At the r²SCAN+U level, In3Fe9O16 (P1, triclinic) shows a theoretical VBM–CBM gap of 0.53 eV.
At the r²SCAN+rVV10 level, K4Mg2TiIrO6F6 (I4/mmm) shows a net spin moment of 0.00 μ_B/atom.
At the r²SCAN level, ZnVO2 (R-3m) shows a net spin moment of 0.00 μ_B/atom.
According to r²SCAN+rVV10, PBrCl4 (P4/nmm) has a volume of 27.6 Å3/atom.
According to r²SCAN, ScGeNbO6 (Pnc2, orthorhombic) has a volume of 10.8 Å3/atom.
According to r²SCAN+U, V3MnO6 (P1, triclinic) has a largest atomic magnetic moment of 4.07 μB, a magnetic polarization J of 0.00 T and a ferromagnetic stabilization energy relative to the lowest competing magnetic order of -15 meV per magnetic atom.
According to r²SCAN+rVV10, Ta2BiS7 (P-1, triclinic) has a volume of 21.9 Å3/atom.
At the HSE level, Al2Ta2Zr2HfSi (Cmcm, orthorhombic) shows a theoretical VBM–CBM gap of 0.00 eV.